Computed values

When an Al atom (in C2H6Al; bonded to 2 C, and to F and O of the surface) of reacted AlMe2Cl (split into C2H6Al (on F, O and Zn) and Cl (on Zn)) on fluorinated wurtzite ZnO(10-10), with 11.9 F per nm² (coverage 0.75 per nm²) is calculated with HSE06 ΔSCF on r²SCAN+rVV10 geometries (remark: its lab check passed, but had no case like this; the surface is metastable, as it has a lower form; its calibration, in a metal, may not carry over; other products may be lower), the core-level Al 2p3/2 binding energy (from the vacuum level of the adsorbate-free surface, calibrated to one measured line) is 80.05 eV.

When an As dangling bond (backed by one As, one Ga and one In) with S in place of the As near the interface of Al<sub>2</sub>O<sub>3</sub> on As-terminated In<sub>0.5</sub>Ga<sub>0.5</sub>As(001) (1.3 Å from interface 2 on the In<sub>0.5</sub>Ga<sub>0.5</sub>As side, bottom As-terminated In<sub>0.5</sub>Ga<sub>0.5</sub>As(001) surface in contact with Al<sub>2</sub>O<sub>3</sub>) is calculated with r²SCAN (remark: one site in one model; shallow levels aren't counted), the stable charge across the gap of In0.5Ga0.5As is 0.00 e.

When an In atom (neighbours O at 2.00, 2.03, 2.11 and 2.14 Å; nearest metal In at 3.24 Å; 3.63 Å from the defect) at interstitial H (charge +1; as a hydroxyl; nearest metals Ga at 2.4 Å, Zn at 2.5 Å, Ga at 2.8 Å, Zn at 2.9 Å and Ga at 3.1 Å) in amorphous In-Ga-Zn oxide (In:Ga:Zn = 3:2:1) is calculated with r²SCAN (remark: such values missed their lab check, which had only other elements; a learned potential made the glass; the sign means little, as η is near 1), the quadrupole coupling C_Q of ¹¹⁵In is 408 MHz and the field-gradient asymmetry η is 0.98.

We ran HSE06 on Mn incorporated on the Ga sublattice next to Cd incorporated on the Ga sublattice in hexagonal GaN (most favourable atomic arrangement for each defect charge) (remark: not checked against measurements) and found that its relaxation volume (charge +1, Fermi level at the valence band top) is 6.7 Å³, its relaxation volume (charge +1, Fermi level at the conduction band bottom) is 12.8 Å³, its slope of the formation energy with tensile biaxial strain in the (001) plane (charge +1, Fermi level at the valence band top) is -148 meV/% and its slope of the formation energy with tensile strain under uniaxial stress along [100] (charge +1, Fermi level at the valence band top) is -50 meV/%.

We ran r²SCAN on NiAl in Pm-3m (under uniaxial tension along [210], all other stress components relaxed) (remark: past the first instability in r2SCAN) and found that its distance between the Ni-Ni neighbours that the load stretches most (at 30% tensile strain) is 3.793 Å, its distance between the Ni-Ni neighbours that the load stretches most (at 32.5% tensile strain) is 3.848 Å, its distance between the Ni-Ni neighbours that the load stretches most (at 35% tensile strain) is 3.904 Å, its distance between the Ni-Ni neighbours that the load stretches most (at 37.5% tensile strain) is 3.956 Å, its distance between the Ni-Ni neighbours that the load stretches most (at 40% tensile strain) is 4.010 Å and its distance between the Ni-Ni neighbours that the load stretches most (at 42.5% tensile strain) is 4.060 Å.

We ran r²SCAN on an O atom (bonded to 2 In and 1 Ga; 3.22 Å from the defect) at an O vacancy (charge 0; the missing O was bonded to 2 In and 1 Ga; nearest metals Ga at 1.6 Å, In at 2.0 Å, In at 2.3 Å, In at 3.6 Å and In at 3.7 Å) in a-In-Ga-O (cation ratio In:Ga = 1:1) (remark: such values missed their lab check; a learned potential made the glass) and found that its quadrupole coupling C_Q of ¹⁷O is 3.92 MHz and its field-gradient asymmetry η is 0.71.

We ran HSE06 on r²SCAN geometries on N interstitial at the Si-core 90° Shockley partial dislocation in SiC in F-43m (Burgers vector 1/6⟨112⟩, line along ⟨110⟩, glide plane (111), core structure: glide set, with the double-period reconstruction, one defect per 12.3 Å of line) (remark: not checked against measurements) and found that its transition level above the bulk valence band (+1/0, in the bulk) is 1.12 eV and its transition level above the bulk valence band (0/-1, in the bulk) is 2.20 eV.

When C on Cd's site in Mg3CdTe4 in P-43m (an ordered alloy) is calculated with DD-RSH-CAM, the distance from the C atom to its nearest neighbour, Te (charge +2) is 2.25 Å, the displacement of the C atom from the lattice site (charge +2) is 0.05 Å, the distance from the C atom to its nearest neighbour, Te (charge +1) is 2.33 Å, the displacement of the C atom from the lattice site (charge +1) is 0.03 Å, the distance from the C atom to its nearest neighbour, Te (charge -1) is 2.14 Å and the displacement of the C atom from the lattice site (charge -1) is 1.77 Å.

We ran transition-state theory on RPBE with PBEsol's prefactor on a single Pd adatom at a B step (with a triangular microfacet) of Hf(0001) (remark: the same calculation in r2SCAN+rVV10 missed its lab check on barriers; the program warned about an electronic state) and found that its rate per path of descending the step by a hop (25 °C) is 5e-09 s⁻¹, its rate per path of descending the step by a hop (100 °C) is 7.2e-05 s⁻¹, its rate per path of descending the step by a hop (250 °C) is 4.0 s⁻¹ and its rate per path of descending the step by a hop (400 °C) is 1700 s⁻¹.

We ran PBEsol on HSE06 geometries on Ni on Y's site in cubic Y2O3 in Ia-3 (charge 0, spin 1/2, on the Y site with 6 O at a mean 2.28 Å, about Ci symmetry, nucleus: Y with 6 O at 2.20 to 2.35 Å, 4.0 Å from the atom with the most spin, mean of 2 alike) (remark: hardly checked against measurements for such a metal; the isotropic part lacks core polarization) and found that its isotropic ⁸⁹Y hyperfine coupling a is -1.78 MHz and its axial ⁸⁹Y hyperfine coupling b (A∥ = a + 2b) is -0.51 MHz.

When a cluster of 2 In atoms on adsorbate-free Si(100) in the p(2×2) buckled-dimer reconstruction (lowest-energy geometry found, no chemical reaction with the support) is calculated with HSE06+D3(BJ)//r²SCAN+rVV10 (remark: the same calculation in r2SCAN+rVV10 missed its lab check), the binding energy per atom against isolated adatoms (positive if bound) is 0.39 eV, the energy to detach one atom as an isolated adatom is 0.78 eV and the binding energy per atom against free atoms (positive if bound) is 3.08 eV.

When an O atom (bonded to 3 Al at 1.80 to 1.85 Å; 4.0 Å from the defect's centre; 2.8 Å into the amorphous Al2O3 from the interface) at an O vacancy (charge +2; 0.5 Å into the amorphous Al2O3 from the interface) in a stack of amorphous ZrO2 on amorphous Al2O3 is calculated with r²SCAN ΔSCF on HSE06 geometries (remark: atoms' shifts narrowly missed their lab check; one small model of the interface; includes a wider rearrangement of the stack; includes this model's interface dipole; not converged with the cell's size), the core-level O 1s binding-energy shift (relative to the mean line inside the amorphous ZrO2 without the defect) is 1.23 eV.